With DFT-LDA, we obtain for Lu2S2Te (P-3m1) a formation energy of -1.84 eV/atom.